formula	space group	system	measured	theory	remark	result
Zn4SSeTe2	R3m	Sb dopant on a Zn site (next to 3 S and 1 Te), 1 out of 16	-	HISS	-	theoretical largest spacing between adjacent energy levels near the Fermi level 1.004 eV; theoretical energy separation between the highest filled and lowest empty states 1.004 eV; net μ_spin per cell 1 μ_B; maximum local spin moment 0.352 μ_B
AlGa3InP5	Imm2	-	-	DFT-HSE06	-	theoretical largest spacing between adjacent energy levels near the Fermi level 2.113 eV; theoretical energy separation between the highest filled and lowest empty states 2.113 eV
AgK2Fr3Sb2	R-3m	-	-	PBE0	-	theoretical largest spacing between adjacent energy levels near the Fermi level 1.913 eV; theoretical energy separation between the highest filled and lowest empty states 1.913 eV
Hf2CaSrO6	Imm2	-	-	DFT-HSE06	-	theoretical largest spacing between adjacent energy levels near the Fermi level 5.715 eV; theoretical energy separation between the highest filled and lowest empty states 5.715 eV
α-AgGaO2	R-3m	Hg substituting for Ag, 14.3% Hg	undoped AgGaO2 (α, delafossite, R-3m): band gap = 2.38 eV	mBJ	-	theoretical largest spacing between adjacent energy levels near the Fermi level 0.871 eV; theoretical energy separation between the highest filled and lowest empty states 0.000 eV
Cs3K2AgSb2	R-3m	-	-	DFT-HSE06	-	theoretical largest spacing between adjacent energy levels near the Fermi level 1.573 eV; theoretical energy separation between the highest filled and lowest empty states 1.573 eV
Ag2BaSiSTe3	P1	Bi dopant on a Te site (site 3 of 3), dopant: Bi, 8.33%	-	DFT-HSE06	doubtful	theoretical largest spacing between adjacent energy levels near the Fermi level 0.497 eV
SrCu2SiS4	I-42m	-	SrCu2SiS4 (trigonal): band gap = 3.4 eV	WC	-	theoretical largest spacing between adjacent energy levels near the Fermi level 1.519 eV; theoretical energy separation between the highest filled and lowest empty states 1.519 eV
Zn3Mg4O7	R3	-	-	DFT (LDA)	-	theoretical largest spacing between adjacent energy levels near the Fermi level 2.566 eV; theoretical energy separation between the highest filled and lowest empty states 2.566 eV
LiAgAl2S4	I-4	neutral Al interstitial, 32-atom cell	-	DFT-HSE06	-	theoretical largest spacing between adjacent energy levels near the Fermi level 1.647 eV; theoretical energy separation between the highest filled and lowest empty states 0.000 eV
InRbCs2I4	P2/m	neutral Cs antisite on the Rb site, 32 atoms per supercell	-	HSEsol	-	theoretical largest spacing between adjacent energy levels near the Fermi level 3.625 eV; theoretical energy separation between the highest filled and lowest empty states 3.625 eV
ZnBe2BaB2O6F2	P-3	neutral F vacancy, 42 atoms per supercell	-	DFT-HSE06	-	theoretical largest spacing between adjacent energy levels near the Fermi level 4.504 eV; theoretical energy separation between the highest filled and lowest empty states 1.735 eV; net μ_spin per cell 1 μ_B; maximum local spin moment 0.046 μ_B
TiAu3NaTe4	P-43m	-	-	r2SCAN+rVV10	-	theoretical largest spacing between adjacent energy levels near the Fermi level 0.945 eV; theoretical energy separation between the highest filled and lowest empty states 0.945 eV
CsRbMg2Sb2	P4mm	-	-	SCAN	-	theoretical largest spacing between adjacent energy levels near the Fermi level 1.261 eV; theoretical energy separation between the highest filled and lowest empty states 1.261 eV
V2MgP2O10	C2/m	Fe dopant on a vanadium site, 1 out of 6	-	HSEsol	doubtful	theoretical largest spacing between adjacent energy levels near the Fermi level 1.656 eV
orthorhombic NbKO3	-	-	-	r2SCAN+D3(BJ)	-	theoretical largest spacing between adjacent energy levels near the Fermi level 2.439 eV; theoretical energy separation between the highest filled and lowest empty states 2.439 eV
ScLa3O6	Cmc2_1	H dopant on an O site (site 1 of 4), 1 out of 24	-	RS-DDH	doubtful: the cells may differ in a second way, such as a distortion that only some of them made, so their differences needn't come from the stated change	theoretical largest spacing between adjacent energy levels near the Fermi level 4.408 eV; theoretical energy separation between the highest filled and lowest empty states 1.278 eV
BeO	P6_3/m	-	BeO (wurtzite, P63mc): band gap = 10.5 eV (approximate value)	DFT-HSE06	-	theoretical largest spacing between adjacent energy levels near the Fermi level 8.360 eV; theoretical energy separation between the highest filled and lowest empty states 8.360 eV
hexagonal Mg3BN3	-	Lu dopant on a Mg site (4-fold site), 1 out of 24	-	DFT-HSE06	-	theoretical largest spacing between adjacent energy levels near the Fermi level 1.891 eV; theoretical energy separation between the highest filled and lowest empty states 0.000 eV
SnSrS2	Pmn2_1	neutral S vacancy (next to 5 Sn and 1 Sr), 32 atoms per supercell	-	DD-RSH-CAM	-	theoretical largest spacing between adjacent energy levels near the Fermi level 0.665 eV; theoretical energy separation between the highest filled and lowest empty states 0.665 eV
ZnBeS2	Pna2_1	-	-	DFT-HSE06	-	theoretical largest spacing between adjacent energy levels near the Fermi level 4.652 eV; theoretical energy separation between the highest filled and lowest empty states 4.652 eV
ordered InP0.5As0.5	P3m1	-	-	DSH	-	theoretical largest spacing between adjacent energy levels near the Fermi level 0.873 eV; theoretical energy separation between the highest filled and lowest empty states 0.873 eV
AlWO4	C2/m	Rh dopant on an Al site, 1 out of 6	-	DSH	-	theoretical largest spacing between adjacent energy levels near the Fermi level 2.560 eV; theoretical energy separation between the highest filled and lowest empty states 2.560 eV
AlB2P3	Pmm2	Ge dopant on an Al site, 1 out of 8	-	DFT-HSE06	-	theoretical largest spacing between adjacent energy levels near the Fermi level 0.783 eV; theoretical energy separation between the highest filled and lowest empty states 0.000 eV